First-principles data

| Crystal | Symmetry | System | Method | Remark | Surface energy σ [J/m2] |
|---|---|---|---|---|---|
| Pt2Fe3LiO9(0001) surface | P6_3/mcm, no. 193 | - | r2SCAN+U | - | 1.2 |
| ZnGaAlAs2Se | P3m1 | (11-21) surface | DFT (r2SCAN) | - | 0.9 |
| MnS(121) surface | Ibam, no. 72 | - | DFT (r2SCAN) | perhaps lowered by a distortion | 0.5 |
| Ni2CuSr4LiN4(102) surface | Fmmm, no. 69 | NM calculation | DFT (r2SCAN) | - | 1.0 |